First-principles data

r²SCAN run on In6AlAs2Sb5 (space group Cm), neutral In vacancy (site 3 of 6), 42-atom cell, from the pure elements finished: formation energy = 2.61 eV
PBEsol run on TaSi2C3 (space group Cm), neutral antisite C on the Si sublattice (CSi) (site 4 of 4), 36-atom supercell, referenced to the pure elements finished: formation energy = 3.30 eV
PBEsol run on Ru3IrCu2Al6 (space group P4/mmm), neutral Ir vacancy (VIr), 48-atom supercell, referenced to the pure elements finished: formation energy = 1.50 eV
OFR2 run on AgCu4Al3 (space group Pmma), neutral interstitial B (B(i)), 32-atom supercell, referenced to the pure elements (remark: doubtful: it includes the strain energy of another functional's geometry) finished: formation energy = 2.45 eV
LDA run on Mg2AuGaSe4 (space group I-42m), neutral antisite Mg on the Au sublattice (MgAu), 32-atom supercell, referenced to the pure elements (remark: doubtful: it includes the strain energy of another functional's geometry) finished: formation energy = -1.62 eV
HSE06 run on Y3Pd8Cu (space group Cm), neutral Pd vacancy (VPd) (site 2 of 4), 36-atom supercell, referenced to the pure elements (remark: doubtful: it includes the strain energy of another functional's geometry) finished: formation energy = 1.48 eV
HSE06 run on ordered Ga0.5Al0.5Bi (space group R3m), neutral interstitial H (H(i)), 28-atom supercell, referenced to the pure elements (remark: doubtful: it includes the strain energy of another functional's geometry) finished: formation energy = 1.31 eV
PBEsol run on AgCu4In (space group F-43m), neutral Ag vacancy, 24-atom cell, from the pure elements finished: formation energy = 1.02 eV
MACE-MPA-0 (machine-learned potential) run on Ba2CaMg3 (space group P4/mmm), neutral interstitial B (B(i)), 24-atom supercell, referenced to the pure elements (remark: doubtful) finished: formation energy = 1.38 eV
BEEF-vdW run on WSi5C6 (space group Pmm2), neutral W vacancy, 48-atom cell, from the pure elements (remark: doubtful: it includes the strain energy of another functional's geometry) finished: formation energy = 1.57 eV
PET-OMat-S (machine-learned potential) run on Zr4ZnGa (space group P4/mcc), neutral antisite Zn on the Zr sublattice (ZnZr), 24-atom supercell, referenced to the pure elements finished: formation energy = 0.78 eV
r²SCAN run on C15 CaRh2, neutral interstitial N (N(i)), calcium-rich, 24 atoms/cell (remark: doubtful) finished: formation energy = 0.03 eV
r²SCAN+rVV10 run on Hf2Pt3Ni3 (space group P63/mmc), neutral antisite Pt on the Hf sublattice (PtHf) (site 2 of 2), 48-atom supercell, referenced to the pure elements finished: formation energy = 4.09 eV
r²SCAN+SOC run on TiTaW2 (space group P-3m1), neutral antisite Ti on the W sublattice (TiW) (next to 4 Ta, 3 Ti and 1 W), 36-atom supercell, referenced to the pure elements (remark: doubtful: it includes the strain energy of another functional's geometry) finished: formation energy = 0.19 eV
r²SCAN+SOC run on Mg2La3Pt2AuIn (space group Amm2), neutral antisite Mg on the In sublattice (MgIn), 36-atom supercell, referenced to the pure elements (remark: doubtful: it includes the strain energy of another functional's geometry) finished: formation energy = 0.43 eV
PBEsol run on CuGa4AlO8 (space group F-43m), neutral Ga vacancy (VGa), 28-atom supercell, referenced to the pure elements (remark: doubtful: a missing or small moment may come from starting with too little spin, or none) finished: formation energy = 4.23 eV
GAM run on Ca6Zn5Ga (space group Cmmm), neutral Ca vacancy (VCa) (next to 1 Ga and 7 Zn), 36-atom supercell, referenced to the pure elements (remark: doubtful: it includes the strain energy of another functional's geometry) finished: formation energy = 2.41 eV
vdW-DF-cx run on In4GaAs5 (space group I-4), neutral In vacancy, 40-atom cell, from the pure elements (remark: doubtful: it includes the strain energy of another functional's geometry) finished: formation energy = 3.02 eV
r²SCAN+D3(BJ) run on BaPtAs2O8 (space group C2/m), neutral O vacancy (VO) (site 3 of 3), 36-atom supercell, referenced to the pure elements finished: formation energy = 2.43 eV
BEEF-vdW run on D03 Fe3Al, neutral antisite Al on the Fe sublattice (AlFe) (next to 8 Fe), aluminum-rich, 32 atoms/cell (remark: doubtful: it includes the strain energy of another functional's geometry) finished: formation energy = -0.39 eV
HSE06 run on Ca2LaFeO6 (space group R-3), neutral Ca vacancy, 40-atom cell, from the pure elements (remark: not the ground state; doubtful: it includes the strain energy of another functional's geometry) finished: formation energy = 8.86 eV
r²SCAN run on ordered LaAs0.8Sb0.2 (space group Immm), neutral As vacancy (VAs) (site 2 of 2), 50-atom supercell, referenced to the pure elements finished: formation energy = 3.69 eV
r²SCAN+D3(BJ) run on Ti5Ir6Zn (space group C2/m), neutral antisite Zn on the Ti sublattice (ZnTi) (site 3 of 3), 24-atom supercell, referenced to the pure elements finished: formation energy = 0.37 eV
PBEsol run on In3GaAl4Sb8 (space group Pm), neutral interstitial O (O(i)), 32-atom supercell, referenced to the pure elements finished: formation energy = -2.21 eV